Computed values

DFT (r2SCAN) run on V4AuC2S in P-6m2, (11-20) surface, 4.5 Å film finished: average distance from each atom to its closest neighbor = 2.084 Å, height difference between the highest and lowest nuclei in the film = 4.074 Å, shortest interatomic distance = 1.939 Å